With r2SCAN, we obtain for hexagonal YPd2In3 (P6/mmm, #191) a theoretical VBM–CBM gap of 0.00 eV. With HSE06, we obtain for trigonal Mg3Pd4Al2 (P-3m1, #164) a DOS near EF (about ±0.2 eV) of 0.292 states/eV per atom.